Calculated properties

Calculations on the vacancy–C complex (Va_{N}–C_{N}) in beta-Si3N4 (P63/m) (at N sites with 3 Si neighbors (average 1.74 Å) and 3 Si neighbors (average 1.74 Å), spin moment 0 μB in the -2 charge state and 1 μB in the -3 charge state) with HISS + one-dimensional multiphonon theory with HSE06 coupling (remark: the pair isn't bound at some charges; the repulsion is overstated; depends on where the coupling is taken; such values missed their lab check badly, and real capture can be far faster) yield a direct multiphonon capture cross-section at 300 K (electron capture at charge -2) of 2.1e-23 cm².
With r2SCAN + one-dimensional multiphonon theory with HSE06 coupling, we obtain for the Zn–Sn complex (Zn_{Si}–Sn_{Si}) in c-Si (spin magnetic moments of 1 and 0 μB in charge states -1 and -2, respectively) (remark: such values missed their lab check badly, and real capture can be far faster) a direct multiphonon capture cross-section at 300 K (electron capture at charge -1) of 4.4e-18 cm².
Calculations on interstitial C (C_{i}) in monoclinic ZrO2 (P21/c) (overall spin moment 1 μB when the defect charge is -1, 0 μB when it is -2, metastable arrangement when it is -1) with HSE06 + one-dimensional multiphonon theory (remark: one charge is never the lowest (negative U); the host also self-traps holes; from an extrapolated curve; other routes probably dominate; such values missed their lab check badly, and real capture can be far faster) yield a direct multiphonon capture cross-section at 300 K (hole capture at charge -2) of 8.8e-24 cm², a direct multiphonon capture cross-section at 150 K (hole capture at charge -2) of 1.5e-24 cm², a direct multiphonon capture cross-section at 450 K (hole capture at charge -2) of 1.1e-22 cm², a direct multiphonon capture coefficient at 300 K (hole capture at charge -2) of 5.6e-17 cm³/s and an activation energy of the capture cross-section near 300 K (hole capture at charge -2) of 0.13 eV.
With HSE06 + one-dimensional multiphonon theory, we obtain for the N–Fe complex (N_{i}–Fe_{Ga}) in alpha-GaN (spin magnetic moments of 4 and 3 μB in charge states 0 and -1, respectively) (remark: such values missed their lab check badly, and real capture can be far faster) a direct multiphonon capture cross-section at 300 K (electron capture at charge 0) of 2e-16 cm², a direct multiphonon capture cross-section at 150 K (electron capture at charge 0) of 2.7e-16 cm², a direct multiphonon capture cross-section at 450 K (electron capture at charge 0) of 1.6e-16 cm², a direct multiphonon capture coefficient at 300 K (electron capture at charge 0) of 5.2e-09 cm³/s and an activation energy of the capture cross-section near 300 K (electron capture at charge 0) of -0.01 eV.
Calculations on a Fe-for-La substitution (Fe_{La}) in hexagonal La2O3 (P-3m1) (spin magnetic moments of 4 and 3 μB in charge states -1 and -2, respectively) with HISS + one-dimensional multiphonon theory with HSE06 coupling (remark: it has rearranged away from the named sites; a lower electronic state was found; the carrier changes its orbital on the way; a real capture probably passes through an excited state; one vibration describes it poorly; from an extrapolated curve; such values missed their lab check badly, and real capture can be far faster) yield a direct multiphonon capture cross-section at 300 K (electron capture at charge -1) of 7e-19 cm².
With HISS + one-dimensional multiphonon theory with HSE06 coupling, we obtain for a Zn-for-Sn substitution (Zn_{Sn}) in tetragonal rutile SnO2 (spin magnetic moments of 3 and 2 μB in charge states +1 and 0, respectively) (remark: the same atoms are lower as another defect; such values missed their lab check badly, and real capture can be far faster) a direct multiphonon capture cross-section at 300 K (hole capture at charge 0) of 7.5e-16 cm².
With DD-r2SCAN + one-dimensional multiphonon theory with HSE06 coupling, we obtain for a Tc-for-In substitution (Tc_{In}) in bixbyite In2O3 (Ia-3) (on In bonded to 6 O at 2.19 Å on average, magnetization 2 μB per cell at charge +2 and 3 μB per cell at charge +1, not the lowest-energy form at charge +1) (remark: the host also self-traps holes; the repulsion is overstated; such values missed their lab check badly, and real capture can be far faster) a direct multiphonon capture cross-section at 300 K (hole capture at charge +1) of 1.6e-22 cm².
With r2SCAN + one-dimensional multiphonon theory with HSE06 coupling, we obtain for the vacancy–B complex (Va_{N}–B_{Al}) in wurtzite AlN (P63mc) (spin magnetic moments of 0 and 1 μB in charge states +3 and +2, respectively) (remark: the repulsion is overstated; such values missed their lab check badly, and real capture can be far faster) a direct multiphonon capture cross-section at 300 K (hole capture at charge +2) of 1.4e-22 cm².
With r2SCAN + one-dimensional multiphonon theory with HSE06 coupling, we obtain for the H–Mg complex (H_{i}–Mg_{Hf}) in baddeleyite-type HfO2 (spin magnetic moments of 1 and 0 μB in charge states 0 and -1, respectively) (remark: one charge is never the lowest (negative U); the host also self-traps holes; from an extrapolated curve; such values missed their lab check badly, and real capture can be far faster) a direct multiphonon capture cross-section at 300 K (hole capture at charge -1) of 1.3e-16 cm².
Calculations on Au on Ti's site in rutile TiO2 (P42/mnm) (net spin 1 μB at charge 0 and 0 μB at charge -1, in a metastable form at charge 0 and -1) with DD-r2SCAN + one-dimensional multiphonon theory with HSE06 coupling (remark: one charge is never the lowest (negative U); depends on the cell's size; a lower state was found; such values missed their lab check badly, and real capture can be far faster) yield a direct multiphonon capture cross-section at 300 K (electron capture at charge 0) of 1.4e-18 cm².
With HISS + one-dimensional multiphonon theory with HSE06 coupling, we obtain for a Be-for-Ga substitution (Be_{Ga}) in β-Ga2O3 (Ga site surrounded by 4 O atoms averaging 1.84 Å away, m_tot(q = 0) = 1 μB, m_tot(q = -1) = 0 μB) (remark: the host also self-traps holes; from an extrapolated curve; near or past the s-wave limit, so it only shows fast capture; such values missed their lab check badly, and real capture can be far faster) a direct multiphonon capture cross-section at 300 K (hole capture at charge -1) of 2.2e-12 cm².
With r2SCAN + one-dimensional multiphonon theory with HSE06 coupling, we obtain for a vacancy of In next to interstitial H in InGaZnO4 (P2/m) (with its cations ordered, on the In site with 6 O neighbours at a mean 2.19 Å, net spin 1 μB at charge -1 and 0 μB at charge -2) (remark: such values missed their lab check badly, and real capture can be far faster) a direct multiphonon capture cross-section at 300 K (electron capture at charge -1) of 2.2e-19 cm².
With HSE06 + one-dimensional multiphonon theory, we obtain for the Cl–Be complex (Cl_{C}–Be_{Si}) in 4H-SiC (P63mc) (on a hexagonal C lattice site and a quasi-cubic Si lattice site, total spin moment 1 μB in the 0 charge state and 0 μB in the -1 charge state) (remark: depends on the cell's size; such values missed their lab check badly, and real capture can be far faster) a direct multiphonon capture cross-section at 300 K (electron capture at charge 0) of 1.5e-14 cm², a direct multiphonon capture cross-section at 150 K (electron capture at charge 0) of 2.2e-14 cm², a direct multiphonon capture cross-section at 450 K (electron capture at charge 0) of 1.1e-14 cm², a direct multiphonon capture coefficient at 300 K (electron capture at charge 0) of 2.9e-07 cm³/s and an activation energy of the capture cross-section near 300 K (electron capture at charge 0) of -0.02 eV.
With HSE06 + one-dimensional multiphonon theory, we obtain for interstitial Ta (Ta_{i}) in corundum (Al2O3) (spin magnetic moments of 1 and 2 μB in charge states +2 and +1, respectively) (remark: one charge is never the lowest (negative U); other routes probably dominate; such values missed their lab check badly, and real capture can be far faster) a direct multiphonon capture cross-section at 300 K (electron capture at charge +2) of 2e-18 cm², a direct multiphonon capture cross-section at 150 K (electron capture at charge +2) of 2.8e-18 cm², a direct multiphonon capture cross-section at 450 K (electron capture at charge +2) of 2.8e-18 cm², a direct multiphonon capture coefficient at 300 K (electron capture at charge +2) of 3.7e-11 cm³/s and an activation energy of the capture cross-section near 300 K (electron capture at charge +2) of 0.01 eV.
Calculations on the vacancy–vacancy complex (Va_{O}–Va_{O}) in ordered Hf0.5Zr0.5O2 (Pc) (O sites coordinated by 2 Hf + 2 Zr (mean bond 2.19 Å) and by 2 Hf + 2 Zr (mean bond 2.19 Å), magnetic moment 1 μB for q = +1 and 0 μB for q = 0, q = +1 in its metastable geometry) with DD-r2SCAN + one-dimensional multiphonon theory with HSE06 coupling (remark: other routes probably dominate; such values missed their lab check badly, and real capture can be far faster) yield a direct multiphonon capture cross-section at 300 K (electron capture at charge +1) of 3e-18 cm².
Calculations on the H–P complex (H_{i}–P_{Si}) in alpha-quartz SiO2 (P3221) (overall spin moment 1 μB when the defect charge is +1, 0 μB when it is 0, metastable arrangement when it is 0) with r2SCAN + one-dimensional multiphonon theory with HSE06 coupling (remark: it has rearranged away from the named sites; one charge is never the lowest (negative U); one vibration describes it poorly; depends on where the coupling is taken; such values missed their lab check badly, and real capture can be far faster) yield a direct multiphonon capture cross-section at 300 K (hole capture at charge 0) of 6.1e-16 cm².
With DD-r2SCAN + one-dimensional multiphonon theory with HSE06 coupling, we obtain for a vacant S site (Va_{S}) in 2H-MoS2 (P63/mmc) (spin magnetic moments of 0 and 1 μB in charge states 0 and -1, respectively) (remark: may be a broken-symmetry spin state; from an extrapolated curve; other routes probably dominate; such values missed their lab check badly, and real capture can be far faster) a direct multiphonon capture cross-section at 300 K (electron capture at charge 0) of 1.3e-23 cm².
With HISS + one-dimensional multiphonon theory with HSE06 coupling, we obtain for the vacancy–Ga complex (Va_{O}–Ga_{Zn}) in wurtzite ZnO (P63mc) (spin magnetic moments of 1 and 0 μB in charge states +2 and +1, respectively) (remark: one charge is never the lowest (negative U); the pair isn't bound at some charges; such values missed their lab check badly, and real capture can be far faster) a direct multiphonon capture cross-section at 300 K (electron capture at charge +2) of 4.6e-14 cm² and a direct multiphonon capture cross-section at 300 K (hole capture at charge +1) of 3.5e-19 cm².
With r2SCAN + one-dimensional multiphonon theory with HSE06 coupling, we obtain for a Ge-for-Y substitution (Ge_{Y}) in cubic Y2O3 (Ia-3) (Y site surrounded by 6 O atoms averaging 2.28 Å away, m_tot(q = -2) = 1 μB, m_tot(q = -3) = 0 μB) (remark: such values missed their lab check badly, and real capture can be far faster) a direct multiphonon capture cross-section at 300 K (electron capture at charge -2) of 4e-22 cm².
Calculations on the H–Sn complex (H_{i}–Sn_{C}) in diamond (C) (spin magnetic moments of 1 and 0 μB in charge states 0 and -1, respectively) with HSE06 + one-dimensional multiphonon theory (remark: the pair isn't bound at some charges; from an extrapolated curve; other routes probably dominate; such values missed their lab check badly, and real capture can be far faster) yield a direct multiphonon capture cross-section at 300 K (electron capture at charge 0) of 1.6e-23 cm², a direct multiphonon capture cross-section at 150 K (electron capture at charge 0) of 5.2e-24 cm², a direct multiphonon capture cross-section at 450 K (electron capture at charge 0) of 8.9e-23 cm², a direct multiphonon capture coefficient at 300 K (electron capture at charge 0) of 2.8e-16 cm³/s and an activation energy of the capture cross-section near 300 K (electron capture at charge 0) of 0.08 eV.
Calculations on interstitial H (H_{i}) in 2H-WS2 (overall spin moment 0 μB when the defect charge is +1, 1 μB when it is 0, metastable arrangement when it is +1) with HISS + one-dimensional multiphonon theory with HSE06 coupling (remark: one vibration describes it poorly; such values missed their lab check badly, and real capture can be far faster) yield a direct multiphonon capture cross-section at 300 K (hole capture at charge 0) of 1.6e-15 cm².